## Nb<sub>6</sub>Ta<sub>4</sub>MoTi intermetallic (Imm2)
MACE-MPA-0 (machine-learned potential) results
formation energy: -0.01 eV per atom

## Ag2 Ga2 La3 Ni1 Sn1 (Amm2)
r2SCAN meta-GGA results
formation energy: -0.53 eV per atom